First-principles data

According to HSE06, the B hop via Si2+–O–Si4+ (Si(001)/SiO$_{2}$ interface, model A, crossing 27, θ(Si–O–Si) = 161°, q = +1) has an E$_{form}$ vs. the atom in crystalline Si and a host of equal charge of 1.31 eV and an E$_{m}$ of 2.02 eV.
At the HSE06 level, the O–Si⁴⁺–O hop of C around site 79 (∠Si–O–Si = 137° and 138°) in model A of a-SiO$_{2}$ shows an energy difference for the hop (final minus initial) of 0.02 eV and an E$_{m}$ of 2.84 eV.
According to r²SCAN (VASP, unrelaxed), a substitutional phosphorus impurity at the a-Ti$_{0.33}$(Si,Ge)0.67-on-Si$_{0.5}$Ge$_{0.5}$ contact (sample 2, atomic plane 1, Si site 1, first shell of 2 Ge and 2 Si) has a segregation energy relative to the bulk of -0.89 eV and a shift in the Schottky barrier for electrons of -0.300 eV.
According to CCSD(T) at the basis limit, the insertion channel of the SiH(NH$_{2}$) + H$_{3}$Si-Br reaction has a binding energy (BE) of the intermediate complex of 8.53 kJ mol⁻¹, a ΔE‡_ins of 24.84 kJ mol⁻¹ and a reaction energy ΔE of -167.24 kJ mol⁻¹.
At the r²SCAN level, the B-on-Ge defect in atomic layer 2 (site 3, next to 1 Ge and 3 Si atoms) of the Si$_{0.5}$Ge$_{0.5}$/amorphous Ti$_{0.33}$(Si,Ge)0.67 junction, sample 1 shows a dopant-induced volume change ΔV of -13.0 Å^3, an energy change remaining after removal of the dopant of 0.0012 eV and an abs(ΔV) remaining after removal of the dopant of 0.10 Å^3.
According to a tunnelling model on HSE06 + SOC, Ga for Si in plane 2 (site 3, with 2 Ge and 2 Si as neighbours) at a contact of amorphous Ti0.50(Si,Ge)0.50 on Si0.5Ge0.5, wide sample 6 has a base-10 logarithm of the contact resistivity in Ω·cm² of -9.15.
At the kinetic Monte Carlo on r²SCAN (VASP) level, oxygen on Ti(0001), after 100 L of O2 at 250 K shows an O adatom coverage of 0.78 ML.
At the HSE06 level, the Si⁰→Si³⁺→O hop of arsenic in model C of the Si(110)/SiO$_{2}$ interface (entry 40: Si-Si distance 2.34 Å, Si-O-Si angle 140°) shows an E$_{m}$ of 1.59 eV.
According to r²SCAN, a Σ27(115) grain boundary in Ir, second form, with H for its tight atom has a mean segregation energy ΔE$_{seg}$ per point defect of -0.61 eV, a boundary energy γ of 1.29 J m⁻², an excess free volume of 0.494 Å and a specific resistance of 0.628 fΩ m².
According to r²SCAN (our DFT code, on VASP's structure), sulfur incorporated in the film on the germanium site surrounded by 2 nickel and 3 germanium atoms (site 2) in sample 3 of germanium contacted with amorphous Ni$_{0.50}$Ge$_{0.50}$ has a segregation energy relative to the bulk of -1.82 eV and a shift in the Schottky barrier for electrons of -0.132 eV.
At the HSE06 + SOC level, a substitutional sulfur impurity at the a-Ti$_{0.33}$(Si,Ge)0.67-on-Si$_{0.5}$Ge$_{0.5}$ contact (sample 4, atomic plane 4, Si site 1, first shell of 1 Ge and 3 Si) shows a segregation energy relative to the bulk of -0.52 eV and a shift in the Schottky barrier for electrons of -0.477 eV.
According to HSE06, the Si atom jump along Si(1+)–O–Si(4+) (across 8, θ(Si–O–Si) = 135°) in Si(110)/SiO$_{2}$ interface model A at a strain of -0.1% has a formation energy referenced to the atom in crystalline Si of 2.75 eV, an energy difference for the hop (final minus initial) of 1.34 eV and an E$_{m}$ of 1.94 eV.
According to r²SCAN (VASP, free layers: 2, k points: 12, layers: 4), O on Tc(0001) has an adsorption energy E$_{ads}$ of O at 1/4 monolayer of -3.76 eV and a ν(O–surface) at 1/4 ML coverage of 519 cm⁻¹.
At the r²SCAN (our DFT code, on a learned potential's structure, mesh ang: 32) level, a Σ13(510) molybdenum grain boundary containing one vacancy at the spacious site and another at the compressed site shows a mean segregation energy ΔE$_{seg}$ per point defect of -3.05 eV and a boundary energy γ of 2.009 J m⁻².
At the PET-MAD (a learned potential) level, the Cu Σ11(113) grain boundary with C at interstitial sites 1 and 3 (3-fold supercell) shows a mean segregation energy ΔE$_{seg}$ per point defect of -0.53 eV, a boundary energy γ of -0.19 J m⁻² and an excess free volume of 0.522 Å.
According to HSE06 (VASP, on a learned potential's structure, coarse mesh), a Σ11(113) grain boundary in Rh with O in hole 1 has a mean segregation energy ΔE$_{seg}$ per point defect of -0.58 eV and a boundary energy γ of -0.2 J m⁻².
According to the mean of r²SCAN and BEEF-vdW, oxygen on Ir(111), after 30 L of O2 at 200 K has an adsorption energy of the last-adsorbed oxygen atoms of -1.26 eV and an average oxygen chemisorption energy of -1.38 eV.
At the BEEF-vdW (VASP, free layers: 2, k points: 12, layers: 4) level, oxygen on Sc_ML/Hf(0001) (remark: may be unconverged) shows a work function shift at 1/4 ML coverage of -0.09 eV.
According to HSE06 + SOC, the P-for-Si substitution in layer 1 of a-Ti$_{0.50}$Si$_{0.50}$/Si interface sample 11 (site 3, NN: 6 Ti + 2 Si) has a segregation energy relative to the bulk of -1.10 eV and a shift in the Schottky barrier for electrons of -0.043 eV.
According to kinetic Monte Carlo on the mean of r²SCAN and BEEF-vdW, O on V(110) exposed to 3 L O$_{2}$ at 350 K has an O adatom coverage of 0.29 ML.
According to r²SCAN, substitutional As on Si site 3 (1 Ti, 3 Ge and 1 Si neighbors) in plane 2 of the amorphous Ti$_{0.33}$(Si,Ge)0.67/Si$_{0.5}$Ge$_{0.5}$ interface (sample 4) has a dopant-induced volume change ΔV of 3.14 Å^3, an energy change remaining after removal of the dopant of 0.00071 eV and an abs(ΔV) remaining after removal of the dopant of 0.11 Å^3.
At the r²SCAN (our DFT code, on VASP's structure) level, Al for Si in plane 2 (site 3, with 4 Si as neighbours) at a contact of amorphous Ni0.50Si0.50 on Si, sample 4 shows a segregation energy relative to the bulk of -0.19 eV and a shift in the Schottky barrier for electrons of 0.188 eV.
At the PET-MAD (a learned potential) level, Ir Σ5(210) GB (×2 cell) + P_i (site 1) + B_i (site 2) shows a mean segregation energy ΔE$_{seg}$ per point defect of -1.20 eV, a boundary energy γ of 0.22 J m⁻² and an excess free volume of 0.730 Å.
At the HSE06 + SOC level, the sulfur dopant replacing silicon at site 1 of atomic plane 3 (coordinated by 4 Si) at the interface between silicon and amorphous Ti$_{0.50}$Si$_{0.50}$, wide sample 7 shows a segregation energy relative to the bulk of -1.96 eV and a shift in the Schottky barrier for electrons of -0.235 eV.
At the r²SCAN (VASP) level, O on Fe(110) shows an adsorption energy E$_{ads}$ of O at 1/4 monolayer of -3.61 eV and a ν(O–surface) at 1/4 ML coverage of 491 cm⁻¹.
At the HSE06 (VASP) level, O$_{2}$ on monolayer molybdenum supported on tungsten (110) with 1/4 monolayer of adsorbed oxygen shows an E$_{act}$ (O$_{2}$ diss.) of 0.06 eV, an energy of dissociative adsorption of O$_{2}$ of -7.21 eV and an initial work function before O$_{2}$ adsorbs of 4.73 eV.
According to r²SCAN, the S-doped Mo Σ5(310) GB (loose-site substitution, 2× cell) has a mean segregation energy ΔE$_{seg}$ per point defect of -1.85 eV, a boundary energy γ of 0.89 J m⁻², an excess free volume of 0.673 Å and a specific resistance of 0.974 fΩ m².
According to HSE06 + SOC, antimony incorporated in the film on the silicon site surrounded by 6 titanium and 3 silicon atoms (site 9) in sample 1 of silicon contacted with amorphous Ti$_{0.50}$Si$_{0.50}$ has a segregation energy relative to the bulk of -0.15 eV and a shift in the Schottky barrier for electrons of -0.046 eV.
According to r²SCAN (VASP), O2 on Pt(111) at +2% strain, with oxygen at 3/4 ML has an E$_{act}$ (O$_{2}$ diss.) of 1.37 eV, an energy of dissociative adsorption of O$_{2}$ of 0.48 eV and an initial work function before O$_{2}$ adsorbs of 6.40 eV.
At the r²SCAN level, aluminum incorporated in the film on the silicon site surrounded by 6 titanium and 2 silicon atoms (site 5) in sample 6 of silicon contacted with amorphous Ti$_{0.50}$Si$_{0.50}$ shows a dopant-induced volume change ΔV of 0.816 Å^3, an energy change remaining after removal of the dopant of 0.00060 eV and an abs(ΔV) remaining after removal of the dopant of 0.16 Å^3.
According to r²SCAN (VASP, relaxed), Se for Si in plane 3 (site 1, with 3 Ge and 1 Si as neighbours) at a contact of amorphous Ti0.33(Si,Ge)0.67 on Si0.5Ge0.5, sample 4 has a segregation energy relative to the bulk of -1.15 eV, a shift in the Schottky barrier for electrons of -0.571 eV and a dopant-induced volume change ΔV of 5.57 Å^3.
According to r²SCAN (VASP, relaxed), the Sb-on-Ge defect in atomic layer 4 (site 3, next to 1 Ge and 3 Si atoms) of the Si$_{0.5}$Ge$_{0.5}$/amorphous Ti$_{0.50}$(Si,Ge)0.50 junction, sample 6 has a segregation energy relative to the bulk of -0.49 eV, a shift in the Schottky barrier for electrons of -0.607 eV and a dopant-induced volume change ΔV of 7.87 Å^3.